{"compound": "CsCl-type RuSi(110) / 4 atomic planes of hcp Ru(0001) / CsCl-type RuSi(110) junction", "system": "layers bottom-up, 8:15:8 surface cells, max. strain 1.1%, close-packed directions parallel", "method": "DFT (r2SCAN)", "remark": "an idealized interface", "net Bader charge per unit area on the bottom RuSi layer [e/nm²]": 1.1, "areal Bader charge density of the Ru [e/nm²]": -2.2, "net Bader charge per unit area on the top RuSi [e/nm²]": 1.1}